First-principles data

r2SCAN meta-GGA gives Si-site C at the Σ11 symmetric tilt grain boundary with (113) boundary plane and [1-10] tilt axis in fluorite NiSi2 (substituting for Si 0.5 Å from the boundary plane, one solute atom per 0.72 nm²) (remark: not checked against measurements; the solute relaxes over 1 Å off that site) a solute binding energy relative to a substitutional site in bulk NiSi2, negative if bound of -1.28 eV.